First-principles data

An O atom (bonded to 2 In and 2 Ga; 3.57 Å from the defect) at interstitial H (charge +1; as a hydroxyl; nearest metals Ga at 2.4 Å, In at 2.6 Å, In at 2.7 Å, In at 3.0 Å and Ga at 3.3 Å) in amorphous In-Ga-Zn oxide (In:Ga:Zn = 2:2:1) was studied in LAK on r²SCAN geometries (remark: such values missed their lab check; a learned potential made the glass; includes a lasting rearrangement of the glass), where its quadrupole coupling C_Q of ¹⁷O equals 3.08 MHz.
Within HSE06//r²SCAN+rVV10, a rearranged form of bare monoclinic HfO2(001), after adsorbing 2.8 HCl per nm² (1.05 nm² cell) is found to have a highest occupied level of the slab's upper half (relative to vacuum) of -8.62 eV and a lowest unoccupied level of the slab's upper half (relative to vacuum) of -2.81 eV.